First-principles data

According to r²SCAN, copper diffusion in bulk face-centered cubic rhodium (remark: this method missed its lab check) has a migration barrier of the pair of substitutional Cu and a vacancy on Rh sites of 1.65 eV.